1. gaseous Sn(dmae)2, name: bis(2-dimethylaminoethoxo)tin: G0W0@ωB97X-D3(BJ)//ωB97X-D3(BJ) binding energy of the occupied level numbered 1 from the HOMO, degenerate sets counted once 7.4 eV